Formula; Functional; Shear modulus G [GPa]; Young's modulus (Y) [GPa]
gallogermanate bromide sodalite (Na4Ga3Ge3O12Br); DFT (r2SCAN); 20; 55